r2SCAN+rVV10 predicts that Cl/Ag(100) with 0.8 Cl atoms nm⁻² adsorbed on the originally clean surface (1.33 nm² cell) (remark: from a provisional projection) has a Cl-Ag ICOHP (avg.), added Cl attached to 4 Ag of -0.64 eV and an average covalent bond order ICOBI between Cl and Ag for newly added Cl bonded to 4 Ag of 0.10.